Computed values

Formula, Symmetry, Case, Theory, ΔE_sub [eV]
Mg2Cd5STe6, "Cm, #8", "Se at the Te position (SeTe) (site 5 of 6), site fraction 1/12", MACE-MPA-0 (machine-learned potential), -0.36